DFT results

Q: What does DFT (LDA) give for the (110) face of Hf3Au5 intermetallic in P4/mmm, #123 (film thickness 7.4 Å) (remark: doubtful: it includes the strain energy of another functional's geometry)?
A: The E_surf is 1.91 J m-2.

Q: What does WC give for a neutral scandium antisite on the nickel site in Sc4Ru2NiGa intermetallic in R-3m, #166 (calculated in a cell of 32 atoms)?
A: The electronic DOS in a window of about ±0.4 eV centered on the Fermi energy is 0.668 states/eV per atom.